Computed values

With HSE06-D3(BJ)//r2SCAN+rVV10, we obtain for an inhibitor layer of (dimethylamino)trimethylsilane (bound by SiMe3(NMe2) + H* → SiC3H9* + C2H7N) on amorphous WO$_{3}$ with 4.1 × 10¹⁴ OH/cm² (model of W native oxide) (1.46 nm² cell) (remark: r2SCAN+rVV10 missed its lab check on layers' densities and losses; one patch of a glass that a learned potential made; sensitive to the site) a θ$_{sat}$, until sites run out or further molecules gain over 1.0 eV less than the first of 2.7 molecules per nm².
Calculations on a rutile cell of 8 TiO$_{2}$ formula units in which tin replaces 1 of the titanium atoms ((110) film clamped to the lattice of IrO2, space group P1, the ideal rutile cell's axes a ≤ b, single domain at 0 K and fixed strain) with PBEsol (remark: the same calculation in r2SCAN+rVV10 missed its lab check; seems to include a switch that may be irreversible; the cell is polar, so this may be a frozen ferroelectric's response; undoped rutile TiO2 comes out much too soft) yield an out-of-plane ε$_{r}$ between E = −1 and +1 MV/cm of 241, an electric-field-induced polarisation at 1 MV/cm along the stiffer of the two film-normal directions of 8.56 μC cm⁻² and a dielectric energy storage density under 1 MV/cm perpendicular to the film for the stiffer field sign of 4.41 J/cm³.
Calculations on the reaction O-H* + MoO2Cl2 → O-MoO2Cl* + HCl at a full inhibitor layer of aniline (bound by aniline + OH* → C6H6N* + H2O; 4.2 per nm²), less one molecule per cell, on amorphous HfO2 with 6.7 OH per nm² (1.19 nm² cell) with r2SCAN+rVV10 (remark: not checked against measurements; one patch of a glass that a learned potential made) yield an overall reaction energy, separated reactants to separated products of -0.41 eV.
Calculations on gaseous RhCp(chd) (name: (1,3-cyclohexadiene)(cyclopentadienyl)rhodium) with r2SCAN-D4//ωB97X-D3(BJ) (remark: not checked against measurements) yield a vertical ionization potential of 7.02 eV and an adiabatic ionisation energy of 6.53 eV.